DFT results

r²SCAN+rVV10 predicts that barium manganese selenide (BaMnSe2) (P21/c) has an elastic constant (C11) of 56.5 GPa, an elastic constant (C12) of 33.5 GPa, an elastic constant (C13) of 23.9 GPa, an elastic constant (C22) of 52.7 GPa, an elastic constant (C23) of 29.5 GPa and an elastic constant (C33) of 59.1 GPa. r²SCAN+rVV10 gives zirconium trichloride (ZrCl3) (P63/mcm) a hydrostatic bulk modulus of 14.1 GPa. HSE06 gives TiCr3La3BaO12 (Pmmm) a computed band gap of 3.36 eV. r²SCAN+rVV10 predicts that La6Sb2Se3S (C2/m) has a volume of 29.9 Å³/atom.